Calculations on the etch step (*Si)(*SiH)2SiH + H2O(g) → (*SiH)2SiH(OH) + *SiH (H2O breaking the Si-Si back bond) on H-terminated Si(110) (one H per surface Si atom) (1.25 nm² cell) with r2SCAN+rVV10 yield a zero-point correction to the activation barrier (from the adsorbed state) of 0.03 eV, a zero-point correction to the transition-state energy (relative to the separated reactants) of 0.05 eV, a zero-point correction to the adsorption energy before reaction of 0.02 eV and a zero-point correction to the reaction energy (from the separated reactants to the product) of 0.00 eV.

With r2SCAN+rVV10, we obtain for the etch step (*O)3SiF + H2O(g) + H2O(g) → (*O)2SiF(OH) + *OH + H2O(g) (H2O breaking the Si-O back bond, with a second H2O as the proton's relay) on OH-terminated SiO2(101) (α-cristobalite, single silanols, 4.9 OH nm⁻²) (1.63 nm² cell) a zero-point correction to the activation barrier (from the adsorbed state) of -0.04 eV, a zero-point correction to the transition-state energy (relative to the separated reactants) of 0.15 eV, a zero-point correction to the co-adsorption energy of both molecules before reaction of 0.19 eV and a zero-point correction to the reaction energy (from the separated reactants to the separated products) of 0.11 eV.